Crystal & Symmetry & System & observed & Method & Result \\
\hline
WMo & Cmme & - & - & PBE & cell length a 3.170 Å; lattice parameter b 4.492 Å; c-axis length 8.984 Å; volumetric mass density 14.53 g cm⁻³; mean nearest-neighbour distance 2.744 Å; shortest interatomic distance involving W 2.749 Å \\
rock-salt MgO & - & -2.4% (111) biaxial strain & unstrained MgO (rock salt, Fm-3m): band gap = 7.7 eV & GW (G0W0 from PBE) & calculated direct gap E$_g$,dir 7.282 eV \\
MoSeTe & - & sheet, +3% biaxial strain in its plane & - & HSE06@PBE & calculated band gap 1.55 eV \\
ordered CdS$_{0.5}$Se$_{0.5}$ & P4/mmm & - & - & r²SCAN & K$_0$ 76 GPa \\
Sn$_3$S$_4$Se$_2$ & - & atomically thin sheet & - & PBE+D3 & m$_h$* (harmonic average over directions) 0.403 m0 \\
VCr$_3$B$_3$C & Amm2 & -0.8% (001) biaxial strain & - & PW91 & electronic density of states near the Fermi level (within about 0.2 eV) 0.649 states/eV per atom \\
Sr$_5$Zr$_3$Si$_8$ & C2 & - & - & SevenNet-0 (machine-learned potential) & lowest q = 0 optical phonon frequency ν$_{opt}$ (minus sign if imaginary) 71.55 cm-1 \\
PbSi$_7$C$_8$ & P3m1 & at 5 GPa & - & GFN1-xTB (tight binding) & calculated direct gap E$_g$,dir 2.420 eV \\